DFT results

compound; case; method; remark; result
Mo self-diffusion along the Σ9 (114)[1-10] symmetric tilt grain boundary in bcc Mo; -; r²SCAN; this method missed its lab check; "migration barrier of the Mo vacancy (along [1-10]) 1.08 eV; migration barrier of the Mo vacancy (along [22-1]) 1.08 eV; migration barrier of the Mo self-interstitial (along [1-10]) 0.51 eV; migration barrier of the Mo self-interstitial (along [22-1]) 0.81 eV"
Mo self-diffusion along the coincidence interface of Mo(110) with Ti-terminated TiN(111); matched at 14:13 surface cells, rotated by 0.8°, TiN strained by 0.2% and -2.7%; RPBE; "the same calculation in r2SCAN missed its lab check; an idealized interface"; "migration barrier of the Mo vacancy (along [-111]) 0.90 eV; migration barrier of the Mo vacancy (along [1-12]) 0.90 eV; migration barrier of the Mo self-interstitial (along [-111]) 0.31 eV; migration barrier of the Mo self-interstitial (along [1-12]) 0.31 eV"